Simulation summary

HSE06 on r2SCAN geometries run on a-GaZnO (Ga:Zn = 1:1), Zn atom (neighbours O at 1.86, 1.92 and 1.96 Å; H at 1.77 Å; nearest metal Zn at 3.06 Å; 1.77 Å from the defect) at interstitial H (charge 0; as H on metal; nearest metals Zn at 1.8 Å, Zn at 1.9 Å, Zn at 3.0 Å, Ga at 3.2 Å and Zn at 3.3 Å) (remark: a learned potential made the glass; the structure isn't a minimum in HSE06; the isotropic part lacks core polarization; this form is never the stable one in HSE06) finished: isotropic HFCC of ⁶⁷Zn = -40.2 MHz, principal ⁶⁷Zn HFCC (smallest in magnitude) = -17.9 MHz, ⁶⁷Zn hyperfine coupling A_yy (intermediate-magnitude principal value) = -47.8 MHz, ⁶⁷Zn hyperfine coupling A_zz (largest-magnitude principal value) = -54.9 MHz
HSE06 on r2SCAN geometries run on a-InZnO (In:Zn = 1:5), Zn atom (neighbours O at 2.06, 2.07, 2.07, 2.11 and 2.23 Å; nearest metal Zn at 2.81 Å; 4.23 Å from the defect) at an O vacancy (charge +1; the missing O was bonded to 3 In; nearest metals In at 2.0 Å, In at 2.0 Å, In at 2.2 Å, Zn at 3.2 Å and Zn at 3.2 Å) (remark: not checked against measurements; a learned potential made the glass; it may ionize in a larger cell; the isotropic part lacks core polarization; this form is never the stable one in HSE06) finished: isotropic HFCC of ⁶⁷Zn = 8.2 MHz, principal ⁶⁷Zn HFCC (smallest in magnitude) = 7.6 MHz, ⁶⁷Zn hyperfine coupling A_yy (intermediate-magnitude principal value) = 7.8 MHz, ⁶⁷Zn hyperfine coupling A_zz (largest-magnitude principal value) = 9.3 MHz
r²SCAN run on a-GaZnO (Ga:Zn = 2:1), Zn atom (neighbours O at 1.98, 1.99, 2.12, 2.12 and 2.27 Å; nearest metal Zn at 2.85 Å; 2.8 Å from the defect) at interstitial H (charge 0; as H on metal; nearest metals Zn at 1.7 Å, Ga at 1.9 Å, Ga at 2.6 Å, Zn at 2.8 Å and Ga at 3.4 Å) (remark: a learned potential made the glass; the structure isn't a minimum in HSE06; the isotropic part lacks core polarization; this form is never the stable one in HSE06) finished: isotropic HFCC of ⁶⁷Zn = -5.6 MHz, principal ⁶⁷Zn HFCC (smallest in magnitude) = -5.4 MHz, ⁶⁷Zn hyperfine coupling A_yy (intermediate-magnitude principal value) = -5.6 MHz, ⁶⁷Zn hyperfine coupling A_zz (largest-magnitude principal value) = -5.9 MHz
r²SCAN run on a-GaZnO (Ga:Zn = 1:2), Zn atom (neighbours O at 1.94, 1.96, 1.98, 2.11 and 2.44 Å; nearest metal Zn at 2.69 Å; 4.85 Å from the defect) at an O vacancy (charge +1; the missing O was bonded to 1 Ga and 2 Zn; nearest metals Zn at 1.4 Å, Ga at 1.8 Å, Zn at 3.0 Å, Zn at 3.3 Å and Ga at 3.4 Å) (remark: not checked against measurements; a learned potential made the glass; the isotropic part lacks core polarization; this form is never the stable one in HSE06) finished: isotropic HFCC of ⁶⁷Zn = 13.6 MHz, principal ⁶⁷Zn HFCC (smallest in magnitude) = 12.5 MHz, ⁶⁷Zn hyperfine coupling A_yy (intermediate-magnitude principal value) = 12.9 MHz, ⁶⁷Zn hyperfine coupling A_zz (largest-magnitude principal value) = 15.3 MHz
LAK on r2SCAN geometries run on amorphous InGaZnO_x (In/Ga/Zn molar ratio 1/3/6), Zn atom (neighbours O at 1.95, 2.00, 2.05 and 2.29 Å; nearest metal Ga at 2.75 Å; 1.85 Å from the defect) at an O vacancy (charge +1; the missing O was bonded to 1 Ga and 3 Zn; nearest metals Ga at 1.8 Å, Zn at 1.9 Å, Zn at 2.1 Å, Zn at 2.6 Å and Ga at 3.1 Å) (remark: not checked against measurements; a learned potential made the glass; the isotropic part lacks core polarization; this form is never the stable one in HSE06) finished: isotropic HFCC of ⁶⁷Zn = 226 MHz, principal ⁶⁷Zn HFCC (smallest in magnitude) = 216 MHz, ⁶⁷Zn hyperfine coupling A_yy (intermediate-magnitude principal value) = 219 MHz, ⁶⁷Zn hyperfine coupling A_zz (largest-magnitude principal value) = 243 MHz
HSE06 on r2SCAN geometries run on amorphous InGaZnO_x (In/Ga/Zn molar ratio 3/1/1), Zn atom (neighbours O at 1.93, 1.97, 2.03 and 2.08 Å; H at 1.72 Å; nearest metal In at 3.02 Å; 1.72 Å from the defect) at interstitial H (charge 0; as H on metal; nearest metals Zn at 1.7 Å, In at 1.9 Å, In at 3.4 Å, In at 3.5 Å and Zn at 3.6 Å) (remark: a learned potential made the glass; the structure isn't a minimum in HSE06; the isotropic part lacks core polarization; this form is never the stable one in HSE06) finished: isotropic HFCC of ⁶⁷Zn = -78.6 MHz, principal ⁶⁷Zn HFCC (smallest in magnitude) = -61.9 MHz, ⁶⁷Zn hyperfine coupling A_yy (intermediate-magnitude principal value) = -77.8 MHz, ⁶⁷Zn hyperfine coupling A_zz (largest-magnitude principal value) = -96.1 MHz
r²SCAN run on InGaZnO4 in the amorphous state, Zn atom (neighbours O at 1.86, 1.97, 2.01 and 2.06 Å; H at 1.85 Å; nearest metal Zn at 2.81 Å; 1.85 Å from the defect) at interstitial H (charge 0; as H on metal; nearest metals Zn at 1.9 Å, In at 2.7 Å, Ga at 2.9 Å, Ga at 3.2 Å and In at 3.2 Å) (remark: a learned potential made the glass; the structure isn't a minimum in HSE06; the isotropic part lacks core polarization; this form is never the stable one in HSE06) finished: isotropic HFCC of ⁶⁷Zn = -65.4 MHz, principal ⁶⁷Zn HFCC (smallest in magnitude) = -50.8 MHz, ⁶⁷Zn hyperfine coupling A_yy (intermediate-magnitude principal value) = -65.6 MHz, ⁶⁷Zn hyperfine coupling A_zz (largest-magnitude principal value) = -79.8 MHz
r²SCAN run on a-InZnO (In:Zn = 1:2), Zn atom (neighbours O at 1.94, 1.99, 2.06 and 2.24 Å; H at 1.66 Å; nearest metal Zn at 2.76 Å; 1.66 Å from the defect) at interstitial H (charge 0; as H on metal; nearest metals Zn at 1.7 Å, Zn at 1.8 Å, In at 2.8 Å, Zn at 2.9 Å and Zn at 3.3 Å) (remark: a learned potential made the glass; the structure isn't a minimum in HSE06; the isotropic part lacks core polarization; this form is never the stable one in HSE06) finished: isotropic HFCC of ⁶⁷Zn = -18.9 MHz, principal ⁶⁷Zn HFCC (smallest in magnitude) = -6.2 MHz, ⁶⁷Zn hyperfine coupling A_yy (intermediate-magnitude principal value) = -17.8 MHz, ⁶⁷Zn hyperfine coupling A_zz (largest-magnitude principal value) = -32.7 MHz
r²SCAN run on amorphous Ga-Zn oxide (Ga:Zn = 1:5), Zn atom (neighbours O at 1.94, 1.95, 1.98 and 2.00 Å; nearest metal Zn at 2.70 Å; 4.2 Å from the defect) at an O vacancy (charge +1; the missing O was bonded to 2 Ga and 1 Zn; nearest metals Ga at 1.4 Å, Ga at 1.7 Å, Zn at 2.6 Å, Zn at 3.1 Å and Zn at 3.2 Å) (remark: not checked against measurements; a learned potential made the glass; the structure isn't a minimum in HSE06; the isotropic part lacks core polarization; this form is never the stable one in HSE06) finished: isotropic HFCC of ⁶⁷Zn = 6.5 MHz, principal ⁶⁷Zn HFCC (smallest in magnitude) = 4.4 MHz, ⁶⁷Zn hyperfine coupling A_yy (intermediate-magnitude principal value) = 5.2 MHz, ⁶⁷Zn hyperfine coupling A_zz (largest-magnitude principal value) = 9.8 MHz
HSE06 on r2SCAN geometries run on amorphous InGaZnO_x (In/Ga/Zn molar ratio 1/1/2), Zn atom (neighbours O at 1.87, 1.95, 2.02 and 2.11 Å; nearest metal Ga at 2.76 Å; 4.25 Å from the defect) at an O vacancy (charge +1; the missing O was bonded to 2 In and 1 Ga; nearest metals In at 2.1 Å, Ga at 2.5 Å, In at 2.6 Å, Zn at 3.1 Å and In at 4.0 Å) (remark: not checked against measurements; a learned potential made the glass; the isotropic part lacks core polarization; this form is never the stable one in HSE06) finished: isotropic HFCC of ⁶⁷Zn = 31.2 MHz, principal ⁶⁷Zn HFCC (smallest in magnitude) = 30.1 MHz, ⁶⁷Zn hyperfine coupling A_yy (intermediate-magnitude principal value) = 30.3 MHz, ⁶⁷Zn hyperfine coupling A_zz (largest-magnitude principal value) = 33.4 MHz
HSE06 on r2SCAN geometries run on a-GaZnO (Ga:Zn = 5:1), Zn atom (neighbours O at 1.91, 2.00 and 2.08 Å; nearest metal Ga at 2.77 Å; 3.38 Å from the defect) at an O vacancy holding one H (charge 0; as H on metal; the missing O was bonded to 3 Ga; nearest metals Ga at 1.8 Å, Ga at 1.9 Å, Ga at 2.8 Å, Ga at 2.9 Å and Zn at 3.4 Å) (remark: not checked against measurements; a learned potential made the glass; the structure isn't a minimum in HSE06; the isotropic part lacks core polarization; this form is never the stable one in HSE06) finished: isotropic HFCC of ⁶⁷Zn = 270 MHz, principal ⁶⁷Zn HFCC (smallest in magnitude) = 260 MHz, ⁶⁷Zn hyperfine coupling A_yy (intermediate-magnitude principal value) = 261 MHz, ⁶⁷Zn hyperfine coupling A_zz (largest-magnitude principal value) = 289 MHz
HSE06 on r2SCAN geometries run on a-InZnO (In:Zn = 1:3), Zn atom (neighbours O at 1.93, 2.01, 2.03 and 2.07 Å; H at 2.02 Å; nearest metal Zn at 2.86 Å; 2.02 Å from the defect) at interstitial H (charge 0; as H on metal; nearest metals Zn at 1.7 Å, Zn at 2.0 Å, Zn at 2.0 Å, Zn at 2.7 Å and Zn at 3.1 Å) (remark: a learned potential made the glass; the structure isn't a minimum in HSE06; the isotropic part lacks core polarization; this form is never the stable one in HSE06) finished: isotropic HFCC of ⁶⁷Zn = -27.4 MHz, principal ⁶⁷Zn HFCC (smallest in magnitude) = -23.1 MHz, ⁶⁷Zn hyperfine coupling A_yy (intermediate-magnitude principal value) = -28.5 MHz, ⁶⁷Zn hyperfine coupling A_zz (largest-magnitude principal value) = -30.7 MHz